{"formula": "HfO2/SiO2 on Si(001)", "case": "Si atom (bonded to 1 B at 2.05 Å and 3 Si at 2.38 to 2.39 Å; bonded to the added B; 1.7 Å into the Si from the Si/SiO2 interface at the channel's upper face) at a Si dangling bond (backed by two Si and one O) with B in place of the Si (charge 0; 1.0 Å into the Si from the Si/SiO2 interface at the channel's upper face) in a stack", "xc": "r2SCAN ΔSCF on HSE06 geometries", "remark": "atoms' shifts narrowly missed their lab check; one small model of the interface; the frozen core made Si's shifts 12% too large in test molecules", "XPS binding-energy shift of Si 2p from the same atom's defect-free value [eV]": -0.01}